First-principles data

## AuMnSn$_2$ (space group #164)
r2SCAN results
minimum manganese–gold bond distance d$_{min}$: 2.71 Å
minimum gold–tin bond distance d$_{min}$: 2.84 Å

## Ag$_3$C$_2$O$_8$ (space group #14)
r2SCAN results
minimum carbon–oxygen bond distance d$_{min}$: 1.27 Å
minimum silver–oxygen bond distance d$_{min}$: 2.00 Å

## BF$_4$Sn (space group #14)
r2SCAN results
minimum boron–fluorine bond distance d$_{min}$: 1.38 Å
minimum tin–fluorine bond distance d$_{min}$: 2.37 Å

## Sr2Cu2GaAlO7 (space group Ima2)
r²SCAN+U results
minimum aluminum–oxygen bond distance d$_{min}$: 1.82 Å
minimum gallium–oxygen bond distance d$_{min}$: 1.84 Å
minimum copper–oxygen bond distance d$_{min}$: 1.95 Å
minimum strontium–oxygen bond distance d$_{min}$: 2.45 Å

## CeN$_2$NpSb (space group #107)
r2SCAN results
minimum neptunium–nitrogen bond distance d$_{min}$: 2.22 Å
minimum cerium–nitrogen bond distance d$_{min}$: 2.29 Å
minimum neptunium–antimony bond distance d$_{min}$: 3.48 Å

## Li2GdScF8 (space group I-4)
r2SCAN results
minimum lithium–fluorine bond distance d$_{min}$: 1.87 Å
minimum scandium–fluorine bond distance d$_{min}$: 2.10 Å
minimum gadolinium–fluorine bond distance d$_{min}$: 2.27 Å

## OZn$_2$Zr$_3$ (space group #213)
r2SCAN results
minimum zirconium–oxygen bond distance d$_{min}$: 2.28 Å
minimum Zn–Zn interatomic distance: 2.69 Å

## Na2MnV2Se6 (space group C2/m)
r2SCAN results
minimum vanadium–selenium bond distance d$_{min}$: 2.48 Å
minimum manganese–selenium bond distance d$_{min}$: 2.50 Å
minimum sodium–selenium bond distance d$_{min}$: 2.92 Å

## NbVO4 (space group I41md)
r²SCAN+U results
minimum niobium–oxygen bond distance d$_{min}$: 1.93 Å
minimum vanadium–oxygen bond distance d$_{min}$: 1.98 Å

## Ag$_2$Au$_3$Ge (space group #11)
r2SCAN results
minimum gold–germanium bond distance d$_{min}$: 2.63 Å
minimum silver–gold bond distance d$_{min}$: 2.78 Å

## gamma-brass Au$_5$Cd$_8$
r2SCAN results
minimum Au–Au interatomic distance: 2.83 Å
minimum gold–cadmium bond distance d$_{min}$: 2.85 Å

## Ac$_3$O$_8$Rb$_3$Zr (space group #166)
r2SCAN results
minimum zirconium–oxygen bond distance d$_{min}$: 2.16 Å
minimum actinium–oxygen bond distance d$_{min}$: 2.48 Å
minimum rubidium–oxygen bond distance d$_{min}$: 2.98 Å